{"formula": "zircon-type ScAsO4 (310) surface", "xc": "DFT-r2SCAN", "surface energy [J/m²]": 0.9}
{"formula": "Y4ThAs5", "sg": "I4/m", "xc": "DFT-r2SCAN", "resistivity at 300 K [μΩ cm]": 18}
{"formula": "MgNi5B2", "sg": "Immm", "case": "(001) surface, no spin", "xc": "DFT-r2SCAN", "surface energy [J/m²]": 2.1}
{"formula": "Zn2GeS4", "sg": "I-4", "case": "bands: hse06, direction: fastest, kelvin: 300, field: 100, length: 50", "xc": "ensemble Monte Carlo (on r2SCAN's valleys corrected by HSE06)", "maximum drift velocity of electrons [10⁷ cm/s]": 1.06, "field at which electrons reach 90% of their maximum velocity [kV/cm]": 67, "fall of the electrons' velocity between the field of its maximum and twice that field [%]": 9, "drift velocity of electrons at 100 kV/cm [10⁷ cm/s]": 1.04, "mean energy of electrons at 100 kV/cm [eV]": 0.134, "mean velocity of electrons over their first 50 nm at 100 kV/cm [10⁷ cm/s]": 1.102}